Calculations on Ba3Ta6Si4O26 (P-62m) with DFT-r2SCAN yield a bulk modulus of 112 GPa.
With r2SCAN+rVV10, we obtain for Cd2GeTe4 (I-4) a shear modulus of 16 GPa and a Young's modulus of 41 GPa.
With DFT-r2SCAN, we obtain for W7Mo24Zn (Fm-3m) an energy of formation of 0.02 eV per atom.
Calculations on the (111) surface of Ca3Ir (Pnma) with DFT-r2SCAN yield a work function of 2.71 eV.
With DFT-r2SCAN, we obtain for RbIr2Sb2 (I4/mmm) an energy of formation of -0.37 eV per atom.
With DFT-HSE06, we obtain for La12Ga20O47Te (P1) a net moment of 0.00 μB per atom.
Calculations on Ge(V) in β-Zn2V2O7 (C2/m) with r2SCAN, against HSE06's band edges yield a defect's donor level, below the conduction-band bottom of 2.75 eV, a defect's acceptor level, above the valence-band top of 0.83 eV, a defect's deepest level, from the nearer band edge of 0.83 eV, a peak of the defect's emission of 1.46 eV and a defect's classical barrier to capture of 0.40 eV.
With DFT-r2SCAN, we obtain for a (0001) slab of Ti3Zn (P63/mmc) a surface energy of 1.97 J/m².